Simulation summary

* Cl at the symmetric (11-24)[1-100] tilt GB in Ru (hcp), 1.55 solute atoms per nm²: GGA-PBEsol (remark: the same calculation in r2SCAN missed its lab check) E<sub>seg</sub> at the most stable site (reference: most stable site in bulk Ru, negative = bound) -1.93 eV
* α-quartz SiO<sub>2</sub> in P3<sub>2</sub>21, no. 154, (C<sub>O</sub>–Zr<sub>Si</sub>) defect complex, charge +1, spin 1/2, about C1 symmetry, nucleus: C with 1 O at 1.35 Å, 1 Si at 1.82 Å and 1 Zr at 2.13 Å, part of the defect and with the most spin: HSE (remark: a lower, rearranged state exists) smallest-magnitude principal value of the ¹³C hyperfine tensor 11.7 MHz, intermediate-magnitude principal value of the ¹³C hyperfine tensor 16.0 MHz, largest-magnitude principal value of the ¹³C hyperfine tensor 177 MHz, part of the ¹³C hyperfine constant a<sub>iso</sub> due to core-electron spin polarization -61.9 MHz
* GaInZnO<sub>4</sub> in R3m, no. 160, Pb<sub>In</sub> defect, ordered model, charge +1, no free-carrier scattering, 1e20 defects/cm³, 300 K, relaxation-time approximation: PBEsol (partly with r2SCAN force constants) + T-matrix and Boltzmann transport (remark: the same calculation in r2SCAN missed its lab check on dopants that give free carriers; the defect's scattering is probably a little low; the real, disordered material conducts heat much less well) upper cutoff frequency for 50% of the cumulative phonon thermal conductivity 1.6 THz, phonon mean free path ℓ at which the normalised accumulated κ is 50% 180 nm
* Ti substituting for Si at the Σ9 (221)[1-10] symmetric tilt grain boundary in fluorite CoSi2, substituting on the most open Si site, one solute atom per 1.27 nm²: r²SCAN (remark: not checked against measurements) E<sub>seg</sub> vs. substitutional solute in bulk CoSi<sub>2</sub> (E<sub>seg</sub> < 0: segregation favored) -0.49 eV
* Cu(C<sub>2</sub>H<sub>5</sub>) adsorbed on the Al/Cu-terminated (101) surface of θ-CuAl<sub>2</sub>: rev-vdW-DF2 net Bader charge of the adsorbate -1.40 e, ΔΦ<sub>ads</sub> at an area of 1.41 nm² per adsorbate -0.25 eV, top harmonic vibrational frequency of the adsorbed species 2998 cm-1
* TaC in Fm-3m, no. 225, in shear on (110) along [1-10], other stresses relaxed: r²SCAN (remark: past the first instability in r2SCAN) shear component of the Cauchy stress at an imposed shear strain of 24.5% 36.5 GPa
* oxygen vacancy (V_O) in the vicinity of the Al<sub>2</sub>O<sub>3</sub>/Si(001) interface, 6.7 Å into the amorphous Al2O3 from interface 2, the lower (001) face of Si against Al2O3, at a site bonded to 3 Al: HSE (remark: one site in one model; this method missed its lab check; includes rebonding) 1D configuration coordinate offset ΔQ, charge states +1/0 7.2 amu^½ Å
* H<sub>2</sub>O* + F* → HF* + OH* step on the (111) surface of Pt: harmonic transition-state theory on r2SCAN+rVV10//rev-vdW-DF2 (remark: the same calculation in rev-vdW-DF2 missed its lab check on barriers; a lower minimum than the products' lies just after the saddle; the saddle is mainly another motion than the bond's breaking) log10 of the reverse rate constant in s⁻¹ at 300 °C, per site at unit coverages 12.7
* amorphous In-Zn oxide (In:Zn = 5:1), O atom (neighbours Zn at 2.03 Å (which has 4 O), In at 2.15 Å (6 O), In at 2.15 Å (6 O), In at 2.39 Å (6 O)), defect-free, quenched sample 4, 1 eV broadening, energy scale calibrated to ZnO's measured peak: LAK with a full core hole on r2SCAN geometries (remark: not checked against measurements; a learned potential made the glass) peak absorption cross section at the oxygen K edge (1st peak out of 2) 0.90 Mb, O K-edge XAS peak cross-section (peak 2 of 2) 0.86 Mb
* first transition state in the aqueous cleavage of the Si-O bond of Si(OSiH3)2(CH3)-OSiH3 (a cluster model of a low-k organosilicate) by water (helped by F⁻), 3 further explicit waters, etchant at 1 mol/L, associative path; at this point: Si-O forms: ωB97M-V/SMD//B3LYP-D4 Si-O WBO (bond to leaving group) 0.59
* F/H-terminated GaN(10-10) (one F per surface Ga, one H per surface N), etch step *GaF + *NH + HF(g) + HF(g) → *GaF-F + *NH-H + HF(g) (HF splitting its H-F bond over GaF and NH, with a second HF as the proton's relay), 0.99 nm² cell: HSE06-D3(BJ)//r2SCAN+rVV10 (remark: not checked against measurements; a higher saddle may lie on the way; a lower path may exist; the saddle covers only a later part of the step; the saddle covers only part of the step) backward barrier from the surface-bound products 0.26 eV
* amorphous In-Ga-Zn-O (In:Ga:Zn = 2:3:1), Ga atom (bonded to 4 O at 1.83 to 1.90 Å), defect-free, quenched sample 5: r²SCAN (remark: such values missed their lab check; a learned potential made the glass) ⁷¹Ga NMR quadrupolar coupling parameter C_Q 11.2 MHz, quadrupolar asymmetry 0.43
* CdSe in F-43m, no. 216, (111)-oriented surface, 21.2 Å slab, relaxed in the 1×1 cell, cut between atomic planes 2.65 Å apart, with Cd outermost on one side and Se on the other, on the side cut with Cd outermost, for the outermost Cd atom: r²SCAN (remark: may depend on the slab's thickness) outward displacement from the ideal bulk position -0.16 Å, lateral displacement relative to the bulk-terminated position 0.00 Å, partial charge from Bader analysis 0.64 e, shortest cadmium-selenium distance 2.575 Å
* baddeleyite-type HfO<sub>2</sub>, W<sub>i</sub> defect, net spin 0 μB at charge +2 and 1 μB at charge +1: HSE ε(+2/+1) − E<sub>v</sub> 3.89 eV, E<sub>c</sub> − ε(+2/+1) 1.83 eV
* isolated slab with 5 metal-atom layers built from bulk P21/c Hf<sub>0.5</sub>Zr<sub>0.5</sub>O<sub>2</sub> in the (-111) orientation, Hf and Zr in alternate planes, with 5 H2O taken up on each face per 44 Å² cell: r2SCAN+rVV10 (remark: not checked against measurements) absolute shear surface stress along the 6.73 Å lattice vector 0.25 N/m
* the third transition state in the aqueous cleavage of the Si-Ge bond of Si(GeH3)(OH)2-GeH3 (a cluster model of SiGe) by OH⁻, 2 further explicit waters, etchant at 1 mol/L, associative path; at this point: H transfer: ωB97M-V/SMD//B3LYP-D4 IAO net charge q(Si) of the central atom 1.58 e, leaving-germanium IAO charge -0.11 e
* gaseous SiF3(OtBu), name: (tert-butoxy)trifluorosilane: binary-encounter-Bethe (BEB) theory on G0W0 levels//ωB97X-D3(BJ) (remark: this method missed its lab check) maximum total electron-impact ionization cross section 17.6 Å²
* the reaction Si2Cl6* → SiCl2SiCl3* + Cl* on Si-terminated NbSi2(10-12) precovered with 5.2 I per nm², 1.53 nm² cell: r2SCAN+rVV10//rev-vdW-DF2 (remark: the same calculation in rev-vdW-DF2 missed its lab check on clean surfaces' barriers; DFT didn't follow the whole path) transition-state energy relative to the adsorbed reactant 1.34 eV, E<sub>a</sub>,app (from the gas-phase reactant) 0.73 eV
* Al(100) + 3.1 I/nm² (adsorbed on the bare surface), reaction I(g) → I(surface), 1.27 nm² cell: rev-vdW-DF2//r2SCAN+rVV10 (remark: r2SCAN+rVV10 missed its lab check; a rebuilt layer, which a real surface needn't reach) average reaction energy from zero to this coverage -2.54 eV
* interstitial H in a non-crystalline In-Ga-Sn mixed oxide (In:Ga:Sn = 4:1:1 by moles of metal): r²SCAN (remark: a learned potential made the glass; not checked against measurements; the RPA puts such levels lower in energy; some of its traps are shallow in r2SCAN, and may ionise in a larger cell) sample-to-sample standard deviation of the ε(+1/-1) charge transition level, each charge state at its most stable site 0.23 eV
* the reaction Al(C2H5)F* → AlF* + C2H5* on Al/Ru-terminated RuAl(110): r2SCAN+rVV10//rev-vdW-DF2 (remark: the same calculation in rev-vdW-DF2 missed its lab check; the slab's lower magnetic state isn't used) transition-state energy relative to the adsorbed reactant 0.10 eV
* cubic In<sub>2</sub>O<sub>3</sub>, Ag<sub>In</sub> defect, charge +1, spin 1/2, on the In site with 6 O at a mean 2.18 Å, about Ci symmetry, nucleus: Ag with 6 O at 2.04 to 2.24 Å, part of the defect and with the most spin: PBEsol on HSE06 geometries integrated spin magnetization in the atom's Voronoi volume 0.284 electrons
* clean 4H-SiC(11-20) surface, surface C atom (bonded to 3 Si, and to C of the adsorbate; 0.1 Å above the adsorbate-free surface's top heavy atom) beside intact adsorbed acetylacetone (enol), coverage 0.93 per nm²: PBEsol ΔSCF on r2SCAN+rVV10 geometries (remark: at best metastable, as a reacted form is lower) C 1s BE (vs. E<sub>vac</sub> of the adsorbate-free surface, one-point calibration to experiment) 289.13 eV, C 1s CLS relative to the substrate component 1.02 eV
* amorphous InGaO_x (In/Ga = 1/2), O atom (bonded to 2 In and 2 Ga; 2.78 Å from the defect) at an O vacancy holding two H (charge +2; as one H on metal and a hydroxyl; the missing O was bonded to 3 Ga; nearest metals Ga at 2.0 Å, Ga at 2.1 Å, Ga at 2.3 Å, Ga at 2.8 Å and Ga at 3.1 Å): HSE06 on r2SCAN geometries (remark: such values missed their lab check; a learned potential made the glass) ¹⁷O C_Q 2.07 MHz
* amorphous In-Ga-Zn oxide (In:Ga:Zn = 2:1:3), O atom (of a hydroxyl; neighbours In at 2.12 Å (which has 5 O), Zn at 2.24 Å (5 O), In at 2.28 Å (6 O); H at 1.009 Å; 1.01 Å from the defect) at interstitial H (charge +1; as a hydroxyl; nearest metals Zn at 2.5 Å, In at 2.7 Å, In at 2.7 Å, In at 2.7 Å and Zn at 2.9 Å), 1 eV broadening, energy scale calibrated to ZnO's measured peak: LAK with a full core hole on r2SCAN geometries (remark: such values missed their lab check; a learned potential made the glass; includes a lasting rearrangement of the glass) X-ray absorption onset E<sub>onset</sub> at the O K edge (0.25 Mb criterion) 532.97 eV, center of gravity of the O K-edge absorption from 528 to 548 eV 539.30 eV, location of the 1st of 2 maxima in the O K-edge absorption cross-section 535.5 eV, O K-edge XAS peak position (peak 2 of 2) 539.5 eV
* Ge-doped InGaZnO<sub>4</sub> (R3m, 4% of Ga sites, 4.9×10²⁰ cm⁻³), crystal with Ga and Zn in separate layers, periodic array of neutral dopants, at the undoped r2SCAN lattice, site symmetry 3m: r²SCAN (remark: not checked against measurements) ⟨d<sub>NN</sub>⟩ around Ge 1.857 Å, shortest nearest-neighbour bond length at the germanium atom 1.833 Å, max. Ge NN distance 1.905 Å, Ge displacement from the substitutional site 0.01 Å, average first-shell distance around the replaced atom in the undoped lattice 1.932 Å
* Zr in P6<sub>3</sub>/mmc, no. 194, in tension along [2-1-10], other stresses relaxed: r²SCAN (remark: this method missed its lab check) ideal tensile strength (first maximum of the true stress) 4.03 GPa, σ<sub>ideal</sub>/E 0.034
* amorphous In-Ga-Zn-O (In:Ga:Zn = 3:2:1), Ga atom (bonded to 4 O; 2.57 Å from the defect) at interstitial H (charge -1; as a hydroxyl; nearest metals In at 2.6 Å, Ga at 2.6 Å, In at 2.6 Å, In at 2.6 Å and Ga at 2.9 Å): r²SCAN (remark: such values missed their lab check; a learned potential made the glass; it may ionize in a larger cell; metals trap two of the electrons, and in HSE06 such forms are almost never as stable as charge +1) ⁷¹Ga NMR quadrupolar coupling parameter C_Q 5.8 MHz, quadrupolar asymmetry 0.43
* clean TiN(100) after replacing N with 2 O at 8.4 nm⁻², recoil ejection of TiO from the surface, kick along the outward normal to the group TiO as a whole with ligands that it shared with its neighbours, which has 3 Ti-O and 1 O-Ti bonds to the surface and whose Ti lies 0.61 Å below the highest atom, 0.71 nm² cell at 0 K: r2SCAN molecular dynamics (remark: not checked against measurements; the threshold for a recoil of one of its atoms alone could be quite different) min. recoil energy required for ejection 13.5 eV, threshold recoil energy normalized to the frozen-atom removal energy 1.02
* Ni in Fm-3m, no. 225, step running along the [010] direction on the (100) facet, unreconstructed, one layer high, from the vicinal (501) surface with terraces 8.7 Å wide: r2SCAN+rVV10 on rescaled PBEsol geometries (remark: this method missed its lab check) energy to form one repeat length of step edge 376 meV, step energy per unit length 108.3 meV/Å
* wurtzite BeO in P6<sub>3</sub>mc, no. 186, Br<sub>O</sub> defect: HSE (remark: the host's gap may be too narrow; this method missed its lab check) ε(+1/-1) − E<sub>v</sub> 8.25 eV, E<sub>c</sub> − ε(+1/-1) 1.32 eV
* gaseous SnCl3(SMe), name: trichloro(methanethiolato)tin: G0W0@ωB97X-D3(BJ)//ωB97X-D3(BJ) (remark: not checked against measurements) E<sub>B</sub> of occupied level 2 (numbered from the HOMO, degenerate levels grouped) 11.4 eV, E<sub>B</sub> of occupied level 3 (numbered from the HOMO, degenerate levels grouped) 12.1 eV, E<sub>B</sub> of occupied level 4 (numbered from the HOMO, degenerate levels grouped) 12.4 eV, E<sub>B</sub> of occupied level 5 (numbered from the HOMO, degenerate levels grouped) 12.8 eV, E<sub>B</sub> of occupied level 6 (numbered from the HOMO, degenerate levels grouped) 13.5 eV, E<sub>B</sub> of occupied level 7 (numbered from the HOMO, degenerate levels grouped) 13.8 eV